Task: estimate the ωB97M-V//r2SCAN+rVV10 result for H₂S adsorbate on a bare α-Al₂O₃(11̄02) slab (coverage 0.82 per nm², reacted: split into SH (on Al) and H (on O), 1 S-H bond opened) (remark: not checked against measurements; other products may be lower).
Answer: E_ads for reactive adsorption from the gas phase (negative if exothermic) -1.35 eV

Task: estimate the ωB97M-V//r2SCAN+rVV10 result for Hf(NMe2)4 adsorbed on hydroxylated monoclinic HfO2(-111), with 2.3 terminal OH, 2.3 bridging OH and 2.3 H2O per nm² (coverage 0.76 per nm², reacted: split into HfC6H19N3 (with H from the surface, on Hf and O) and C2H7N (with H from the surface, unbound), 1 Hf-N bond opened) (remark: not checked against measurements; other products may be lower).
Answer: E_ads for reactive adsorption from the gas phase (negative if exothermic) -4.22 eV